Formula	Symmetry	Case	Functional	Remark	Distance from the Gd atom to its nearest neighbour, Se (charge 0) [Å]	Displacement of the Gd atom from the lattice site (charge 0) [Å]	Distance from the Gd atom to its nearest neighbour, Se (charge -2) [Å]	Displacement of the Gd atom from the lattice site (charge -2) [Å]
As2Se3	C2/m	Gd on As's site, on the 4i site with 6 Se neighbours at a mean 2.68 Å	HSE06	this charge state isn't settled	2.83	0.21	2.83	0.30